DFT results

| compound | space group | method | remark | formation energy [eV atom⁻¹] |
|---|---|---|---|---|
| ordered Sb2Se0.5S0.5 | P3m1 | LDA | doubtful: it includes the strain energy of another functional's geometry | -0.10 |
| ordered Ta0.5Nb0.5N | P-6m2 | PET-OMAD-S (machine-learned potential) | - | -1.36 |
| sodium bismuth disulfide | P4/mmm | PBE+D3(BJ) | - | -0.80 |
| MgLa2P2Te | P-6m2 | optB88-vdW | - | -1.10 |
| TaVO5 | Pmc21 | rSCAN | doubtful: it includes the strain energy of another functional's geometry | -2.64 |
| SrMgPt6O8 | Pm-3 | GGA-PBE | - | -0.96 |
| ordered In0.8Al0.2P | R3m | PET-OMat-S (machine-learned potential) | - | -0.29 |
| InBPBi | Pmm2 | MACE-MPA-0 (machine-learned potential) | doubtful: it relaxed to a cell whose proportions differ from the given one's by over 8% | 0.14 |
| Cs2O6IBr | Cm | r2SCAN+D4 | doubtful: it includes the strain energy of another functional's geometry | -0.99 |
| Nb3VSe4Te4 | P3m1 | GGA-PBEsol | doubtful: it includes the strain energy of another functional's geometry | -0.62 |
| Ta3Si3C5 | Cm | GGA-PBE | doubtful: it includes the strain energy of another functional's geometry | 0.09 |
| IrCo2Ni | P3m1 | GGA-PBE | - | 0.06 |
| Sn2GeGa5 | P3m1 | r²SCAN | - | 0.14 |
| Al2Ir | P4/mmm | WC | doubtful: it includes the strain energy of another functional's geometry | -0.64 |
| In2Ga2P3Sb | Amm2 | LDA | - | -0.19 |
| Fe2Ni3Zn | P4/mmm | vdW-DF2 | doubtful: it includes the strain energy of another functional's geometry | -0.06 |